DFT results

With harmonic transition-state theory on RPBE//rev-vdW-DF2, we obtain for MoOCl4* dissociation into MoOCl3* and Cl* on the Si-terminated (112) surface of tetragonal MoSi2 with 12.1 preadsorbed O atoms per nm² (simulation cell of 1.24 nm² in the surface plane) (remark: the surface itself rearranges; an adsorbed state may be short-lived; it may split as it lands; the layer has a lower arrangement that the search missed; may include a further rebuilding of the surface) a decadic logarithm of the forward rate coefficient in s⁻¹ at 200 °C of 10.3, a decadic logarithm of the forward rate coefficient in s⁻¹ at 300 °C of 11.1 and a decadic logarithm of the forward rate coefficient in s⁻¹ at 400 °C of 11.6. With RPBE, we obtain for a Ni-for-Ti substitution in C54 titanium disilicide (remark: not checked against measurements) a V_rel of -4.7 Å³, a rate of change of formation energy with (001) in-plane biaxial tensile strain of 73 meV/% and a ∂E_form/∂ε for [100] uniaxial loading with free lateral relaxation, tensile strain positive of 54 meV/%. Calculations on an O atom (bonded to 4 In at 2.13 to 2.40 Å) in a-InGaO (In:Ga = 3:1) (defect-free quenched configuration #1) with DFT-r2SCAN (remark: such values missed their lab check; a learned potential made the glass; the sign means little, as η is near 1) yield a ¹⁷O quadrupole coupling constant (C_Q) of 2.30 MHz and a η (EFG) of 0.98. Calculations on a free-standing HfO2 slab (parent phase: monoclinic P21/c, orientation: (110), cation layers: 8) (double-sided HF adsorption, 3 per side per 38 Å² cell) with r2SCAN on r2SCAN+rVV10 geometries (remark: not checked against measurements) yield a surface energy γ (mean of both faces, relative to the crystal and free HF at 0 K) of -1.0 J m⁻², a relative energy ΔE taking the bulk m-phase (P21/c) and isolated HF at 0 K as zero of -287.6 meV per cation and a reaction energy per HF taken up by the bare film (negative if exothermic) of -2.077 eV. Calculations on the gas-phase reaction GaH3 + HF → GaH2F + H2 with transition-state theory on ωB97M-V//PBE0-D3(BJ) (remark: not checked against measurements; the barrier from the reactants' complex may be much higher) yield a log10 of the pseudo-first-order rate constant in s⁻¹ at 100 Pa of co-reactant and 200 °C of 1.6, a log10 of the pseudo-first-order rate constant in s⁻¹ at 100 Pa of co-reactant and 300 °C of 2.0 and a log10 of the pseudo-first-order rate constant in s⁻¹ at 100 Pa of co-reactant and 400 °C of 2.3. Calculations on a two-atom system of uncharged Li and Cs in free space (lowest electronic state found, relative to the separated-atom limit) with scalar-relativistic LDA (remark: not checked against measurements) yield a potential energy of interaction with the atoms 1.4 Å apart of 12.47 eV, a potential energy of interaction with the atoms 1.5 Å apart of 8.948 eV, a potential energy of interaction with the atoms 1.6 Å apart of 6.447 eV, a potential energy of interaction with the atoms 1.8 Å apart of 3.430 eV, a potential energy of interaction with the atoms 2 Å apart of 1.885 eV and a potential energy of interaction with the atoms 2.2 Å apart of 1.003 eV. Calculations on the gas-phase dissociative ionization e⁻ + CH2ClBr → CHClBr + H⁺ + 2 e⁻ with B2GP-PLYP-D3(BJ)//ωB97X-D3(BJ) (remark: this method's mean absolute error is over its lab check's limit) yield a reaction threshold energy from thermochemistry at 0 K of 17.59 eV. With transition-state theory on ωB97M-V//r2SCAN+rVV10, we obtain for the reaction Ru(tmm)(CO)3 → Ru(tmm)(CO)2* + CO (Ru(tmm)(CO)3 = tricarbonyl(trimethylenemethane)ruthenium) at a full inhibitor layer of butylamine (bound by BuNH2 → C4H11N*; 1.7 per nm²) on amorphous Si3N4, surface groups: 4.3 NH2/nm² + 4.3 NH/nm² (1.16 nm² surface unit cell, gas-phase pressure of 10 Pa) (remark: not checked against measurements; an unconfirmed saddle; its edge-sharing tetrahedra may be unusually reactive; one patch of a glass that a learned potential made; the reference layer relaxed to a lower form; the slab has a lower form; with estimated vibrations) a log k (base 10, k in s⁻¹) for the surface reaction from the adsorbed state at 250 °C of -4.0. With DFT-r2SCAN, we obtain for O-vacancy defect in an a-In-Ga-O film composition of In:Ga = 1:2 (atomic) (model 5 (180 atoms/cell)) (remark: a learned potential made the glass; not checked against measurements) a long-range diffusion barrier relative to the most stable site, q = +2 of 0.99 eV. With TASK, we obtain for V_O+2H near the interface of a-SiO2 on a-InGaZnO4 (model 2) (1.3 angstroms inside the InGaZnO4 (amorphous) from interface 2) (remark: one site in one model; a metastable level in HSE06; the passivant doesn't stay bonded at the defect; the same calculation in HSE06 missed its lab check) a trap energy E_T − E_V for the +1/0 transition, with respect to the a-InGaZnO4 valence band of 1.46 eV. With r2SCAN+rVV10, we obtain for wurtzite-type GaN with zinc substituted on 16.7% and silicon on 16.7% of the cation sites ((0001) film, ε_xx = ε_yy = 0%, single SQS cell (Ga32Zn8Si8N48), single ferroelectric domain) (remark: this method missed its lab check) a clamped-film piezoelectric coefficient d33,f along the film normal of 1.88 pm/V. Calculations on an ordered alloy with In substituting for 1 of 2 Ga atoms in gallium mononitride (space group P63mc) (wurtzite phase, neutral P3m1 GaInN2 cell with complete (0001) layers of In, sheared on the (10-10) plane in the [-12-10] direction, remaining stresses relaxed to zero) with DFT-r2SCAN (remark: not checked against measurements; earlier instabilities weren't tested) yield a theoretical strength in shear τ_th (first local maximum of the Cauchy stress) of 12.3 GPa, a γ_eng at τ_peak of 24.5 % and a change in ideal shear strength relative to the pure host of -40.3 %. With TASK, we obtain for hexagonal B2Ir3Lu (space group P6/mmm) (remark: not checked against measurements; the lattice has imaginary phonons at 295 K in one or more functionals) a specific Sharvin conductance, (0001) plane of 0.695 ×10¹⁵ S/m², a specific Sharvin conductance, (10-10) plane of 0.341 ×10¹⁵ S/m², a specific Sharvin conductance, (11-20) plane of 0.343 ×10¹⁵ S/m², a specific Sharvin conductance, (10-11) plane of 0.631 ×10¹⁵ S/m² and a ⟨G/A⟩ in the ballistic limit, averaged over all plane normals of 0.495 ×10¹⁵ S/m². With HSE06 on r2SCAN+rVV10 geometries, we obtain for (Na, Sc) co-doped layered hexagonal ZnO with 4.17% Na and 4.17% Sc on the cation sites, layers held flat (fully relaxed Zn44Na2Sc2O48 supercell, one special quasi-random structure) (remark: not checked against measurements) an E − E_wz of 102.6 meV per formula unit. With r2SCAN+rVV10, we obtain for one He atom on free-standing monolayer 1H-WSe2 with two Se vacancies, one in each face and as close as they can be (at the top of the permeation barrier) (remark: bonds of the sheet break open) a ΔE_def of the membrane of 1.59 eV and a M_tot (spin) of 0.00 μ_B. With HSE06 (partly with r2SCAN force constants) + T-matrix and Boltzmann transport, we obtain for Ta on Si's site in diamond cubic Si (space group Fd-3m) (charge -1, 2 unpaired electrons, no free-carrier scattering, 1e20 defects/cm³) (remark: the same calculation in r2SCAN missed its lab check on dopants that give free carriers; leaves out scattering by the defect's spin or reorientation; from a small supercell, whose images affect the defect strongly) a ⟨τ_ph-def⁻¹⟩ at 1 THz (IFC perturbation only) of 0.20 ns⁻¹, a ⟨τ_ph-def⁻¹⟩ at 1.5 THz (IFC perturbation only) of 1.1 ns⁻¹, a ⟨τ_ph-def⁻¹⟩ at 2 THz (IFC perturbation only) of 4.1 ns⁻¹, a ⟨τ_ph-def⁻¹⟩ at 3 THz (IFC perturbation only) of 53 ns⁻¹, a ⟨τ_ph-def⁻¹⟩ at 4 THz (IFC perturbation only) of 230 ns⁻¹ and a ⟨τ_ph-def⁻¹⟩ at 6 THz (IFC perturbation only) of 110 ns⁻¹.